{"compound": "2×1-reconstructed Ge(001), otherwise Cl-terminated", "system": "reaction Br* + H* → HBr(g) (recombinative desorption) at the two atoms of one dimer (Ge-Br and Ge-H), periodic surface cell, 2.56 nm²", "method": "HSE06-D3(BJ)//r2SCAN+rVV10 with a ωB97M-V cluster correction", "remark": "r2SCAN+rVV10 missed its lab check on barriers", "reaction barrier [eV]": 1.74, "reverse barrier height with respect to the products in their adsorbed state [eV]": 0.21, "overall barrier height, largest energy difference between any state and a later, higher one, counting desorption [eV]": 2.19}